Calculated properties

crystal & space group & system & method & theoretical widest gap near the Fermi level [eV] & theoretical gap between filled and empty levels [eV] \\
\hline
AlYGeO5 & Pbam, orthorhombic & substitutional Pb impurity at the Al site, 1 out of 4 & rev-vdW-DF2 & 2.124 & 0.000 \\